N1 Nb3 Zn3 (space group Fd-3m, cubic)
functional: r²SCAN+rVV10
density: 8.35 g/cm³
energy above competing phases: -34 meV/atom
cohesive energy: 4.95 eV/atom
states at Fermi level: 0.58 per eV per atom

Ni2SiO4 spinel
functional: DFT-r2SCAN
density: 5.35 g/cm³
energy above competing phases: 4 meV/atom
cohesive energy: 5.58 eV/atom
experiment: density = 5.351 g/cm³ (spinel, single crystal, 298 K)

Na1 Nb3 O8 (space group P21/m, monoclinic)
functional: DFT-r2SCAN
density: 3.75 g/cm³
energy above competing phases: 107 meV/atom
cohesive energy: 6.33 eV/atom

Cu1 Te4 V2 (space group Pm, monoclinic)
functional: r²SCAN+rVV10
density: 6.52 g/cm³
energy above competing phases: 46 meV/atom
cohesive energy: 3.83 eV/atom
states at Fermi level: 0.42 per eV per atom

CuMnTe4O10 (space group P42/nbc)
functional: r²SCAN+U
density: 5.32 g/cm³
energy above competing phases: -1 meV/atom

Mg3In2S6 (space group P-3m1)
functional: DFT-r2SCAN
density: 3.42 g/cm³
energy above competing phases: 33 meV/atom
cohesive energy: 3.76 eV/atom

Cr3GaN (space group P-4m2)
functional: DFT-r2SCAN
density: 6.35 g/cm³
energy above competing phases: 45 meV/atom
cohesive energy: 3.97 eV/atom
states at Fermi level: 0.48 per eV per atom

As2 Ca1 Cu1 O7 (space group P21/c, monoclinic)
functional: DFT-PBEsol
density: 4.32 g/cm³
energy above competing phases: 76 meV/atom

As16 Cd1 Sn8 Zn7 (space group I-4, tetragonal)
functional: HSEsol
density: 5.63 g/cm³
energy above competing phases: 3 meV/atom

Hg7 Tl2 (space group P-31m, trigonal)
functional: r²SCAN+rVV10
density: 12.86 g/cm³
energy above competing phases: 7 meV/atom
cohesive energy: 1.13 eV/atom
states at Fermi level: 0.27 per eV per atom

Co2 Fe1 Sn4 (space group C2/m, monoclinic)
functional: r²SCANh
density: 7.96 g/cm³
energy above competing phases: 232 meV/atom

BaY2Te4 (space group Pnma)
functional: r²SCAN+rVV10
density: 5.52 g/cm³
energy above competing phases: -42 meV/atom
cohesive energy: 4.82 eV/atom

As2 S1 Se2 (space group Pnma, orthorhombic)
functional: r²SCAN+rVV10
density: 4.81 g/cm³
energy above competing phases: 53 meV/atom
cohesive energy: 3.01 eV/atom

α-Sm2S3 (space group Pnma)
functional: DFT-r2SCAN
density: 5.73 g/cm³
energy above competing phases: -47 meV/atom
experiment: density = 5.8 g/cm³ (α, x-ray)

Ba1 C2 Ca2 F2 O6 (space group Cmcm, orthorhombic)
functional: DFT-r2SCAN
density: 3.63 g/cm³
energy above competing phases: -1 meV/atom
cohesive energy: 5.96 eV/atom
experiment: density = 3.6 g/cm³ (podlesnoite, calculated from X-ray cell)

C2 K2 (space group I41/acd, tetragonal)
functional: DFT-r2SCAN
density: 1.62 g/cm³
energy above competing phases: 166 meV/atom
cohesive energy: 4.10 eV/atom
experiment: density = 1.62 g/cm³ (X-ray)

Ca12Be17O29 (space group F-43m)
functional: DFT-r2SCAN
density: 2.68 g/cm³
energy above competing phases: 21 meV/atom
cohesive energy: 6.02 eV/atom

Si1 Ti2 (space group I4/mcm, tetragonal)
functional: DFT (LDA)
density: 4.66 g/cm³
energy above competing phases: 13 meV/atom
states at Fermi level: 0.46 per eV per atom

CdZn2S3 (space group Cc)
functional: DFT-r2SCAN
density: 4.40 g/cm³
energy above competing phases: 10 meV/atom
cohesive energy: 3.06 eV/atom

Sb2 Sc3 Te1 (space group Immm, orthorhombic)
functional: r²SCAN+rVV10
density: 5.57 g/cm³
energy above competing phases: 14 meV/atom
cohesive energy: 4.68 eV/atom
states at Fermi level: 0.37 per eV per atom

Ge1 O3 Sr1 (space group P21/c, monoclinic)
functional: r²SCAN+rVV10
density: 4.74 g/cm³
energy above competing phases: 20 meV/atom
cohesive energy: 5.46 eV/atom
experiment: Ge1 O3 Sr1 (triclinic, P-1): density = 4.47 g/cm³ (direct density measurement)

Ag7 Cd4 Ge4 Li1 S16 (space group P1, triclinic)
functional: r²SCANh
density: 4.59 g/cm³
energy above competing phases: 4 meV/atom

Li1 N4 Re1 Sr2 (space group P21/m, monoclinic)
functional: DFT-r2SCAN
density: 5.92 g/cm³
energy above competing phases: -156 meV/atom
cohesive energy: 5.01 eV/atom

As1 K1 Mg1 O4 (space group R-3, rhombohedral)
functional: DFT-r2SCAN
density: 3.22 g/cm³
energy above competing phases: -50 meV/atom
cohesive energy: 4.55 eV/atom